Computed values

## amorphous HfO2 with 6.7 OH per 100 Å² of surface, reaction O-H* + Hf(MeCp)2Me2 → O-Hf(MeCp)2Me* + CH4 (Hf(MeCp)2Me2 = dimethylbis(methylcyclopentadienyl)hafnium), 10 Pa gas pressure, 1.19 nm² cell
transition-state theory on ωB97M-V//r2SCAN+rVV10 results
remark: not checked against measurements; one patch of a glass that a learned potential made
Arrhenius activation energy for desorption of the gaseous product at 250 °C: 0.20 eV
log10 k in s⁻¹ for the product desorption step at 250 °C: 11.0

## Si0.5Ge0.5(100)-(2×1), with one Cl on each dimer atom, SiH4 adsorbed, 1.22 nm² cell
transition-state theory on ωB97M-V//r2SCAN+rVV10 results
remark: not checked against measurements; one random arrangement of the alloy
Arrhenius desorption activation energy of the intact molecule at 250 °C: 0.05 eV
common logarithm of k_des in s⁻¹ for the molecularly adsorbed species leaving intact at 150 °C: 12.4
common logarithm of k_des in s⁻¹ for the molecularly adsorbed species leaving intact at 250 °C: 12.6
common logarithm of k_des in s⁻¹ for the molecularly adsorbed species leaving intact at 350 °C: 12.6
common logarithm of k_des in s⁻¹ for the molecularly adsorbed species leaving intact at 450 °C: 12.6

## C [Fd-3m], Cd on C's site, charge +1, 3 unpaired electrons, no free-carrier scattering, 1e20 defects/cm³, 300 K, relaxation-time approximation
PBEsol (partly with r2SCAN force constants) + T-matrix and Boltzmann transport results
remark: the same calculation in r2SCAN missed its lab check on dopants that give free carriers; leaves out scattering by the defect's spin or reorientation; from a small supercell, whose images affect the defect strongly
frequency at which the cumulative κ_L reaches 50% of its total: 12 THz
phonon mean free path (MFP) at which cumulative κ reaches 50% of the total: 160 nm

## surface-bound S atom on a slab of NiSi(111) with Ni and Si in the top layer, axes b < a < c, 1.3 S atoms/nm², most stable site
rev-vdW-DF2 results
maximum relaxation distance of any host atom: 0.59 Å
host deformation energy: 0.43 eV

## interstitial H near the interface of SiO2 on the polar faces of 4H-SiC, 1.1 Å into the amorphous SiO2 from interface 2, the C face, (000-1), of 4H-SiC against SiO2, bonded to 1 O at charge +1, bonded to 1 O at charge -1, Fermi level at the VBM of 4H-SiC, against H2 molecules
HISS results
remark: one site in one model; probably a metastable form; not checked against measurements
ΔH_f (q = 0): 1.52 eV

## outward diffusion of B at the ferromagnetic Co(0001) surface, 2.1 B/nm², most stable site at 2.15–4.3 Å depth → most stable site at depth ≤ 2.15 Å
rev-vdW-DF2 + harmonic transition-state theory results
remark: not checked against measurements; a lower route may have been missed
lg(k/s⁻¹) at 200 °C: -4.7
lg(k/s⁻¹) at 300 °C: -1.6
lg(k/s⁻¹) at 400 °C: 0.6

## gaseous Pd(C12H28NP2Te2)2 (C12H28NP2Te2 has SMILES CC(C)P(=[Te])(N=P([Te-])(C(C)C)C(C)C)C(C)C), from the crystal with space group P-1, 1 formula unit per primitive cell
rev-vdW-DF2 results
dipole moment magnitude: 0.00 D
Pd-Te bond length (avg.): 2.632 Å

## α-cristobalite SiO2(101) slab with single (Q3) silanols at a coverage of 4.9 nm⁻², O atom (in BClHO; bonded to H and B; accepting an H bond from O, donating an H bond to O) of the adsorbed product of the step O-BCl2* + H2O → O-BCl(OH)* + HCl (earlier: BCl3 binds at O-H and loses Cl as HCl), surface coverage 0.61 nm⁻²
HSE06 ΔSCF on r2SCAN+rVV10 geometries results
remark: its lab check passed, but had no case like this; the product may have lower forms
E_B(O 1s) (adsorbate-free surface E_vac = 0, calibrated to one experimental line): 538.78 eV
XPS chemical shift of O 1s from the substrate component: 0.83 eV

## a-Si3N4 with 4.3 NH2/nm² and 4.3 NH/nm², reaction N-H* + Ru(EtCp)2 → N-Ru(EtCp)* + EtCpH (Ru(EtCp)2 = bis(ethylcyclopentadienyl)ruthenium) at a full inhibitor layer of acetic acid (bound by AcOH + NH2* → C2H3O2* + NH3; 4.3 per nm²), less one molecule per cell,, slab cell with a surface area of 1.16 nm²
rev-vdW-DF2//r2SCAN+rVV10 results
remark: not checked against measurements; its edge-sharing tetrahedra may be unusually reactive; one patch of a glass that a learned potential made; the slab has a lower form
energy of the adsorbed products relative to the separated reactants: 1.39 eV

## a-InGaO (In:Ga = 1:1), O atom (bonded to 2 In and 1 Ga; 3.19 Å from the defect) at an O vacancy (charge +2; the missing O was bonded to 2 In and 1 Ga; nearest metals In at 2.2 Å, In at 2.2 Å, Ga at 2.3 Å, Ga at 3.5 Å and Ga at 3.5 Å)
r²SCAN results
remark: not checked against measurements; a learned potential made the glass; without the cell's charged background, about 0.2 eV higher per unit of positive charge; with the core hole its sign may differ
initial-state ΔBE(O 1s) vs. the O mean in the defect-free film: 0.21 eV
initial-state O 1s core-level binding energy shift relative to the same atom in the defect-free structure: 0.20 eV

## gaseous YBr2, name: yttrium dibromide
ωB97X-D3(BJ) results
Hirshfeld atomic charge of Y: 0.55 e
Hirshfeld atomic charge of each Br: -0.28 e
Hirshfeld spin density on Y: 0.95
Hirshfeld spin population on each Br atom: 0.03

## a-InGaO (In:Ga = 3:1), In atom (bonded to 5 O; 3.62 Å from the defect) at an O vacancy (charge +2; the missing O was bonded to 3 In; nearest metals In at 2.2 Å, In at 2.3 Å, In at 2.3 Å, In at 3.6 Å and In at 3.6 Å)
r²SCAN results
remark: such values missed their lab check, which had only other elements; a learned potential made the glass
QCC C_Q for In-115: 183 MHz
asymmetry η_Q of the quadrupole coupling tensor: 0.39

## bare GaN(000-1)-2×2 surface with Ga adatoms, reaction Ga(CH3)3(g) → Ga(CH3)2* + CH3* (dissociative adsorption; Ga(CH3)2 goes to the N rest atom and CH3 to the Ga adatom) at an adatom and the nearest rest atom (bare Ga and bare N), lateral cell area of 1.05 nm²
RPBE//r2SCAN+rVV10 results
remark: r2SCAN+rVV10 missed its lab check on barriers
activation barrier from the adsorbed state: 0.03 eV
ΔE_TS with reactants at infinite separation as reference: -0.55 eV
activation energy for the back reaction: 1.58 eV

## solid C3H9NOSi (SMILES CC(C)=NO[SiH3]), molecular solid, P21/c, 4 f.u. per primitive cell
PBE0-D4//rev-vdW-DF2 results
remark: the same calculation in rev-vdW-DF2 missed its lab check on differences between like compounds; melting and decomposition are ignored
log10(p_vap/Pa) at -75 °C: 1.0
log10(p_vap/Pa) at -25 °C: 4.0
log10(p_vap/Pa) at 25 °C: 5.9
subl. temp. (VP = 1 mmHg): 214 K

## Co at the Ir(111)/TiN(111) coincidence interface with N-terminated TiN, 1 solute per 1.02 nm², 16:13 surface unit cell match, twist angle 13.9°, TiN strain 0.8% and 0.8%
r²SCAN results
remark: not checked against measurements; an idealized interface, with no sites tried inside the TiN
solute segregation energy to the lowest-energy site from a substitutional site in bulk Ir (negative if bound): -0.64 eV

## Ni(Me-amd)2 adsorbed on Ni-terminated δ-Ni2Si(100) (axes b < a < c), Me-amd: N,N'-dimethylacetamidinate
rev-vdW-DF2 results
d(Ni_ads–Si_surf), shortest: 2.19 Å
shortest Ni(adsorbate)–Ni(surface) bond length: 2.44 Å
d(N_ads–Ni_surf), shortest: 1.94 Å
length of the longest C-N bond within the adsorbed species: 1.47 Å
carbon–carbon bond length in the adsorbate: 1.50 Å
length of the longest Ni-N bond within the adsorbed species: 1.95 Å

## the reaction HCl* + O* → OH* + Cl* on Co/Si-terminated CoSi2(110)
r2SCAN+rVV10//rev-vdW-DF2 results
remark: not checked against measurements
reaction energy with each species adsorbed separately: -0.65 eV

## gas-phase reaction Al(CH2CHCH2)Cl2 → Al(CH2CHCH)Cl + HCl
rev-vdW-DF2//PBE0-D3(BJ) results
remark: not checked against measurements
reaction enthalpy Δ_rH at T = 298 K: 231.0 kJ/mol

## (001)-oriented freestanding β-Ga2O3 (C2/m) film 8 cation layers thick, indexing cell: 12.2 × 3.0 × 5.8 Å, adsorbates: none
r2SCAN+rVV10 results
remark: not checked against measurements
average bond distance in metal layer 1 counting inward from the surface (mean of top and bottom): 1.922 Å
average bond distance in metal layer 2 counting inward from the surface (mean of top and bottom): 1.923 Å
average bond distance in metal layer 3 counting inward from the surface (mean of top and bottom): 1.926 Å
average bond distance in metal layer 4 counting inward from the surface (mean of top and bottom): 1.930 Å

## B2H6 adsorbed on bare Ru(0001), coverage 0.99 per nm², reacted: split into B2H5 (on Ru) and H (on Ru), 2 B-H bonds opened
RPBE results
length of the shortest adsorbate-to-surface B-Ru bond: 2.21 Å

## SiMe3(NMe2) adsorbed on Ge(100)-(2×1), with one OH and one H on each dimer, and every OH on the same side of the row, intact molecule, surface coverage 0.78 nm^-2
r2SCAN+rVV10 results
shortest O-H···N hydrogen bond length, from surface H to acceptor N: 1.67 Å
largest adsorption-induced change in Si-N bond length: 0.034 Å
largest adsorption-induced change in Si-C bond length: -0.016 Å
largest adsorption-induced change in C-N bond length: 0.014 Å

## gaseous Sr(O2CH), name: (formato)strontium
r2SCAN-D4//ωB97X-D3(BJ) results
remark: not checked against measurements
vertical IE: 5.20 eV
adiabatic ionisation potential (AIP): 5.08 eV
vertical first electron affinity: 0.66 eV
adiabatic electron affinity: 0.69 eV
vertical detachment energy (VDE) of the anion: 0.76 eV

## zinc blende Al0.67Sc0.33N with Mg on 4.17% of the cation sites and O on 4.17% of the anion sites, stress-free, one quasi-random Al30Sc16Mg2N46O2 cell
LDA results
remark: the same calculation in HSE06 missed its lab check
calculated E_g (counting any defect levels): 2.7 eV

## 5-layer stack of WS2 in AbA BcB CbC BcB CbC stacking, stacking listed bottom to top, anions in uppercase
r2SCAN+rVV10 results
remark: not checked against measurements
interlayer binding energy per unit area per interface: 22.63 meV/Å^2
electrostatic potential jump from the vacuum below to the vacuum above: -54.4 mV
P_2D (out of plane, positive upward): -0.482 pC/m

## adlayer of IrCp on Al/Ir-terminated IrAl(110), lateral cell area: 1.02 nm²
rev-vdW-DF2 results
remark: not checked against measurements
mean formation energy per adsorbate at 1.0 per nm², against Ir(s), CH4(g) and H2(g): 5.40 eV
mean formation energy per adsorbate at 2.0 per nm², against Ir(s), CH4(g) and H2(g): 5.51 eV
mean formation energy per adsorbate at 2.9 per nm², against Ir(s), CH4(g) and H2(g): 5.53 eV
mean formation energy per adsorbate at 3.9 per nm², against Ir(s), CH4(g) and H2(g): 5.60 eV

## iridium [Fm-3m, #225], freestanding 1.09 nm thick membrane with (110) surface orientation, made, 8-atomic-layer slab, ordered Cl adsorption on the top side at a coverage of 9.5 × 10¹⁴ atoms/cm²
r²SCAN results
remark: this method missed its lab check on elements' work functions; magnetic here, unlike the bulk, perhaps spuriously
electron work function W, mean of the top and bottom sides: 5.39 eV

## a-SiCN:H (39 at.% H, Si36N22C28H54), reaction Si-N + H2S → Si-SH + H-N of one molecule with one Si-N bond, at one 1.75 Å bond picked as typical, with the attacked Si bonded to 1 N and 3 C, and the leaving N to 3 Si at angles of 119° and 143° to the bond, with the molecule beside it, before it reacts
r2SCAN+rVV10 results
remark: the glass is a bond-switching model
net atomic charge on the attacked Si (Bader): 2.79 e
partial charge (Bader) on the leaving N: -2.32 e
net atomic charge of the molecule's S from Bader analysis: -0.06 e
net atomic charge of the transferred H from Bader analysis: 0.06 e

## a-InGaZnO (In:Ga:Zn = 1:1:4), Zn atom (bonded to 4 O; 3.86 Å from the defect) at an O vacancy holding one H (charge -1; as H on metal; the missing O was bonded to 1 In and 3 Zn; nearest metals Ga at 1.5 Å, In at 1.8 Å, Zn at 2.5 Å, Zn at 2.6 Å and Zn at 3.3 Å)
r²SCAN results
remark: not checked against measurements; a learned potential made the glass; metals trap two of the electrons, and in HSE06 such forms are almost never as stable as charge +1; without the cell's charged background, about 0.2 eV higher per unit of positive charge; with the core hole its sign may differ
initial-state ΔBE(Zn 1s) vs. the Zn mean in the defect-free film: 0.46 eV
initial-state Zn 1s core-level binding energy shift relative to the same atom in the defect-free structure: 0.02 eV

## gas-phase electron–SnF2Br collision process yielding the SnF2⁺ fragment ion, a neutral Br atom and 2 free electrons
r2SCAN-D4//ωB97X-D3(BJ) results
remark: not checked against measurements
thermochemical reaction threshold ΔE(0 K): 12.21 eV

## the aqueous equilibrium [Ga(H2O)6]³⁺ + S2O3²⁻ ⇌ [Ga(S2O3)(H2O)5]⁺ + H2O, ligand, in any protonation state: thiosulfate
r2SCAN-D4/SMD//B3LYP-D4 with no outer waters results
remark: the same calculation in ωB97M-V/SMD missed its lab check; the method's mean absolute error on like measurements is 8.8 log units
log K for binding at 25 °C: 18.2

## H-saturated Si(100)-(2×1) dimer surface, one H per dimer atom, reaction Si-H* + HfBr4 → Si-HfBr3* + HBr (ligand exchange on a hydrogen-ended surface), lateral cell area of 1.18 nm²
RPBE//r2SCAN+rVV10 results
remark: not checked against measurements
activation barrier from the adsorbed state: 1.84 eV
ΔE_TS with reactants at infinite separation as reference: 2.36 eV
ΔE‡_rev (adsorbed products): 0.20 eV
overall energy barrier including desorption (largest rise from any state to a later one): 2.36 eV

## V_O with 2 added Cl near the a-Al2O3/a-InGaZnO4 interface, d_int = 0.2 Å (in a-InGaZnO4, from interface #1)
HISS results
remark: one site in one model; not checked against measurements
total energy gain from adding 2 free Cl atoms, charge state +1 throughout: 3.57 eV
total energy gain from adding 2 free Cl atoms, charge state 0 throughout: 4.64 eV
energy released on binding 2 free Cl atoms, for E_F = E_CBM of amorphous InGaZnO4: 4.64 eV